Simulation summary

optB86b-vdW+U run on orthorhombic TiNbO4(100) slab in Cmmm, 9.9 Å thick film finished: mean density of states in a window of roughly ±0.2 eV centred on EF = 0.333 states/eV per atom
WC run on orthorhombic ruthenium diboride(100) slab in Pmmn, 7.1 Å thick film finished: mean density of states in a window of roughly ±0.2 eV centred on EF = 0.289 states/eV per atom
AM05 run on orthorhombic Si3C2Ge in Pmm2, In substituting for Si (site 2 of 4), 1 out of 12 finished: mean density of states in a window of roughly ±0.4 eV centred on EF = 0.115 states/eV per atom
DFT (PBEsol) run on Ti4PdPt3Sn3Si in R3m finished: harmonic mean of the directional hole effective masses = 0.771 m_e, ΔE_mix vs. P-43m Ti4PdPt3Sn4 and P-43m Ti4PdPt3Si4 = 12.77 meV/atom